Calculations on Cu4Sc3Si4 (No. 71) with r2SCAN+rVV10 yield a formation energy of -0.67 eV atom⁻¹.
Calculations on Ag3In2GaSe6 (C2) with hybrid DFT (HSE06) yield a formation energy of -0.56 eV atom⁻¹.
Calculations on SnMgSr (No. 62) with DFT (r2SCAN) yield a formation energy of -0.67 eV atom⁻¹.
Calculations on PrTl3S3 (No. 11) with hybrid DFT (HSE06) yield a formation energy of -1.09 eV atom⁻¹.